Computed values

Formula, Space group, Case, Functional, Remark, Result
2H-SiC, -, [1-100] axis strained uniaxially by +2.4%, Tersoff (force field), -, "energy relative to the unstrained cell 8.264 meV/atom; uniaxial stress, positive in tension 10.63 GPa"
Y2RuFeZn, Imm2, -, TM, doubtful: it includes the strain energy of another functional's geometry, formation energy -0.2 eV per atom
InPOS3, P1, -, B3PW91, -, calculated band gap 4.0 eV
Pd2CuAl, Fmmm, -, r2SCAN+SOC, -, volume 14 Å³ per atom
MgZrIrTl, F-43m, -, SCAN, -, hole mass (harmonic mean over directions) 0.480 m_e
ordered NbW0.5Mo0.5C2, P3m1, -, r2SCAN meta-GGA, -, volume 11 Å³ per atom
LaNiSi2, R-3m, -, optB86b-vdW, -, volume 18 Å³ per atom
Hf3VC4, Pmmm, -, r2SCAN meta-GGA, -, formation energy -0.9 eV per atom
Rb2LiScF6, Fm-3m, -, N12, -, static dielectric constant 11
RuPt, P4/mmm, shear strain of +2.25% between the [100] and [001] directions, PET-OMAD-S (machine-learned potential), -, lowest optical phonon at the zone centre (negative if imaginary) 157.4 cm⁻¹
HfTaSi, Ima2, -, DFT-LDA, -, formation energy -0.7 eV per atom
SrBi2Sc2O7, R32, -, r2SCAN meta-GGA, without LO-TO splitting, highest zone-center phonon frequency 780 cm⁻¹
Zr2VMo2, R-3m, on the lattice of Ti2VMo2, HISS, without LO-TO splitting, highest zone-center phonon frequency 304 cm⁻¹
SnMoS2Se2, P-6m2, -, r2SCAN+rVV10, -, lowest optical phonon at the zone centre (negative if imaginary) -47.74 cm⁻¹
Ba2AuSb, P4/mmm, -, rVV10, doubtful: it includes the strain energy of another functional's geometry, energy relative to the Fm-3m structure 85.43 meV/atom
Al3AsSb2, I-4m2, -3.6% biaxial strain in the (001) plane, optB86b-vdW, -, volume 26 Å³ per atom
KGaSnS4, I-4, -0.75% (001) biaxial strain, DFT-LDA, -, "energy relative to the unstrained cell 0.411 meV/atom; mean in-plane stress, positive in tension -0.332 GPa"
Ti6N, P-31m, -, PBEsol+DMFT, -, calculated band gap 0.0 eV
BaRu2Sn, R-3m, -, HSE06 hybrid DFT, -, volume 27 Å³ per atom
ZnMoO4, C2/c, -, DFT (PBEsol), -, mean electron effective mass 1.68 electron masses
Ga2Al2As2PSb, P2, -, TPSSh, -, calculated smallest direct gap 1.041 eV
VSe4, P4/mcc, with the lattice vectors of NbSe4, HSE06 hybrid DFT, -, density of states within about 0.2 eV of the Fermi level 0.218 states/eV per atom
LaNi3Zn2, P6/mmm, -, SevenNet-0 (machine-learned potential), -, volume 16 Å³ per atom
Rb2AuI, Fm-3m, -, SCAN+rVV10, doubtful, mean electron effective mass 0.50 electron masses
NaGaGeS4, I-4, -, DFT (PBEsol), -, elastic constant C33 27.35 GPa; elastic constant C44 14.43 GPa; Poisson's ratio (Hill average) 0.312; longitudinal speed of sound in a polycrystal 3.648 km/s; transverse speed of sound in a polycrystal 1.909 km/s; elastic Debye temperature 220.9 K
ZnLuGaSe2STe, P1, -, HISS, -, calculated smallest direct gap 3.291 eV; hole mass (harmonic mean over directions) 0.516 m_e; shear modulus (Hill average) 11.04 GPa; Young's modulus (Hill average) 29.12 GPa; Poisson's ratio (Hill average) 0.318; longitudinal speed of sound in a polycrystal 2.768 km/s
ordered Ga0.75Al0.25P0.5Sb0.5, R3m, [11-20] axis strained uniaxially by +2.4%, r2SCAN+rVV10, -, "energy relative to the unstrained cell 3.758 meV/atom; uniaxial stress, positive in tension 2.174 GPa"
PtTa2S4Se2, C2/m, -, BEEF-vdW, -, volume 22 Å³ per atom
Sr2MnO3, Immm, -, HSE06 hybrid DFT, without LO-TO splitting, highest zone-center phonon frequency 526 cm⁻¹
NbPO5, P4/nmm, -, AK13, -, mean electronic relative permittivity 3.738; long-wavelength refractive index (mean over directions) 1.933; birefringence (extraordinary less ordinary index) -0.060
Li3AgCl4, I-42m, -, HSE06 hybrid DFT, -, calculated band gap 5.1 eV
Li2RaGeSe4, I-42m, -, HSE06 hybrid DFT, -, volume 27 Å³ per atom